Simulation summary

| Compound | Space group | Case | Method | Remark | Result |
|---|---|---|---|---|---|
| MoHfSi<sub>4</sub> (101) surface | P4/mmm, No. 123 | 12.0 Å film | PBEsol | - | surface energy per unit area 2.10 J/m^2 |
| AsO<sub>2</sub> | - | Br incorporated on the O sublattice (site 1 of 3) in a sheet, 1 in 16 | HSEsol | doubtful | ionization potential 7.22 eV |
| Pa<sub>3</sub>P<sub>4</sub> | I-43d, No. 220 | neutral missing P atom, 28-atom cell | r2SCAN | - | average outward displacement of the defect's nearest neighbors 0.015 angstrom; maximum change in position of a host atom 0.183 angstrom |
| InHf<sub>2</sub>N | R3m, No. 160 | - | PET-OMat-S (machine-learned potential) | without LO-TO splitting | highest Γ-point phonon frequency 503 cm⁻¹ |
| AlGaSb2O8 | Cm | - | HSE06 | - | energy relative to the composition-weighted average of GaSbO<sub>4</sub> and AlSbO<sub>4</sub> in their C2/m forms 4.503 meV/atom |
| BiSnSc<sub>4</sub>N<sub>2</sub> | P-6m2, No. 187 | C incorporated on the N sublattice, 1 in 8 | HSE06 | - | density of states within about 0.4 eV of the Fermi energy 0.364 states/eV per atom |
| Sc<sub>2</sub>MgSe (11-20) surface | R-3m, No. 166 | 5.4 Å film | r2SCAN | - | E<sub>vac</sub> − E<sub>F</sub> 3.20 eV |
| SnZrHfS<sub>6</sub> | R3, No. 146 | sheet, 2 layers | HSE12 | - | calculated smallest valence-to-conduction band gap at the same k-point 2.248 eV |
| LaBaNSe | Pca2<sub>1</sub>, No. 29 | - | r2SCAN | - | cell volume per atom 30.4 A^3/atom |
| Ga<sub>3</sub>In<sub>4</sub>N<sub>7</sub> | Cm, No. 8 | - | PBE0+SOC | - | calculated max. energy gap near E<sub>F</sub> 1.725 eV; calculated E<sub>LUMO</sub> − E<sub>HOMO</sub> 1.725 eV |
| B1 ScS | - | Cr incorporated on the Sc sublattice, 1 in 16 | PET-OMat-S (machine-learned potential) | - | substitution energy E<sub>sub</sub> 2.79 eV |
| In8Te3Se4S | P3m1 | - | r2SCAN+D3(BJ) | - | unit-cell edge length a 4.120 angstrom; c lattice constant 34.34 angstrom |
| MnV<sub>2</sub>Br<sub>6</sub> | C2/m, No. 12 | neutral missing Br atom (next to 3 V), 27-atom cell, from the pure elements | HSE06 | not the ground state; doubtful: it includes the strain energy of another functional's geometry | formation energy 3.74 eV |
| Au<sub>3</sub>TlO<sub>6</sub> | C2/m, No. 12 | sheet, 2 layers | HSE06+D3 | - | ionization potential 7.57 eV |
| BeSrSbH | P3m1, No. 156 | - | PBEsol | - | lowest ω<sub>opt</sub>(Γ) (< 0 if imaginary) 125.8 cm⁻¹ |
| CaFeO2Cl | C2/m | Ag substituting for Ca, 1 in 6 | PBEsol | not the ground state; doubtful: the moment doesn't fit the electron count, so bands are partly filled on this k-mesh | density of states within about 0.4 eV of the Fermi energy 0.463 states/eV per atom; spin polarization near the Fermi level -40.24 %; total magnetic moment per cell 21.85 μ_B; largest on-site spin moment 2.918 μ_B |
| RhCoCuAl3 | Amm2 | - | PET-OMat-S (machine-learned potential) | - | formation energy from the elements -0.61 eV per atom |
| Y3PdZn2 | P4/mmm | neutral N interstitial, 24-atom cell | PBEsol | - | density of states within about 0.4 eV of the Fermi energy 0.644 states/eV per atom |
| SnRuVTi (110) surface | F-43m, No. 216 | 11.1 Å film | PBEsol | - | total magnetic moment per atom 0.69 μ_B/atom |
| GaZnMn<sub>2</sub> | P4/mmm, No. 123 | neutral antisite Ga on the Mn sublattice, 32-atom cell, from the pure elements | PBEsol | - | formation energy 0.11 eV |
| PdAg5 | Cmmm | - | HSE06 | - | density of states within about 0.4 eV of the Fermi energy 0.227 states/eV per atom |
| Pd<sub>3</sub>ZrGe<sub>3</sub>Si | Pm, No. 6 | neutral missing Ge atom (next to 4 Ge, 5 Pd and 1 Zr), 32-atom cell, from the pure elements | r2SCAN | - | formation energy 0.36 eV |
| CdPd | - | (110) film, about 11 Å thick | TM | - | density of states within about 0.2 eV of the Fermi energy 0.420 states/eV per atom |
| W<sub>2</sub>N<sub>3</sub> | - | O incorporated on the N sublattice (3-fold site) in a sheet, 1 in 21 | PBEsol | - | substitution energy E<sub>sub</sub> -3.03 eV |